Calculated properties

compound, space group, functional, shear modulus [GPa], Young's modulus [GPa]
BaCu9Ge4, I4/mcm, r2SCAN, 60, 153
orthorhombic AlGaAsP, I2₁2₁2₁, r2SCAN, 50, 125
rhombohedral MgBi₆O₁₂, R-3, r2SCAN, 37, 100
monoclinic HgMg₂Se₃, Cc, r2SCAN+rVV10, 15, 42
monoclinic Tl₄As₂S₅, Cm, r2SCAN+rVV10, 7, 19
orthorhombic Tc₄Ti₃U, Pmmm, r2SCAN, 65, 177
Ca2Ho3Se6, C2/m, r2SCAN+rVV10, 37, 92
Ti2NbPd, P4/mmm, r2SCAN, 53, 141
GdZnIn2, C2/m, r2SCAN, 33, 85
δ′-Ti₂N, I4₁/amd, r2SCAN, 114.7, 287
orthorhombic Ga₇Fe₅Y, Imm2, r2SCAN, 67, 168
rhombohedral Sn₈Te₇Se, R3m, r2SCAN+rVV10, 25, 60